DFT results

Calculations on a Xe atom (no bond to the surface) of reacted XeF2 (split into Xe (with no bond to the surface) and 2 × F (on Ti)) on anatase TiO₂(001) hydroxylated to 4.7 terminal OH groups/nm² (adsorbed at a surface density of 0.78 × 10¹⁴ per cm²) with r2SCAN ΔSCF on r2SCAN+rVV10 geometries (remark: not checked against measurements; the real surface's full reconstruction is left out; other products may be lower) yield a Xe 3d5/2 core-level shift with respect to Xe bound to 2 F atoms in gaseous XeF₂ of -4.50 eV, a Xe 3d5/2 XPS shift due to initial-state effects, relative to Xe with 2 bonded F neighbors in XeF₂ vapor of -3.56 eV and a final-state contribution to the Xe 3d5/2 core-level shift relative to Xe bonded to 2 F in gas-phase XeF₂ of -0.94 eV.